Calculated properties

reaction SiH2FBr⁺(g) → SiH2Br⁺(g) + F(g) | ωB97M-V//ωB97X-D3(BJ) (remark: not checked against measurements) | dissociation energy D_0: 3.45 eV
P in place of Al at the Σ11 (113)[1-10] symmetric tilt boundary of an L1_2 Al3Sc bicrystal, substituted for the most compressed Al atom, one solute atom per 1.11 nm² of grain boundary | r2SCAN (remark: not checked against measurements) | impurity segregation energy with respect to a substitutional lattice site in bulk Al3Sc (negative if bound): -0.41 eV